Computed values

V₂InGe (space group P4/mmm) by GGA-PBEsol => reflectance at 589 nm 58.24 %, refractive index at 589 nm 3.175, extinction coefficient at 589 nm 3.603, refractive index at 193 nm 1.224, extinction coefficient at 193 nm 2.832